Simulation summary

Q: What does r²SCAN give for KLuMg$_{6}$S$_{8}$ in Fm$\bar{3}$m?
A: The heat of formation is -1.68 eV per atom.

Q: What does r²SCAN give for AlB2-type WB$_{2}$ (spin polarisation off)?
A: The theoretical density is 13.00 g/cc, the E$_{coh}$ is 6.83 eV per atom and the density of states at the Fermi level is 0.429 per eV per atom.
Experiment gives WB2 (hexagonal) a density of 12.75 g/cm³.

Task: estimate the r²SCAN result for Tl2O in R-3m.
Answer: atomic volume 23.8 A^3/atom

Q: What does r²SCAN give for BaMgAsH in P4/nmm?
A: The total magnetic moment per atom is 0.00 μB/atom.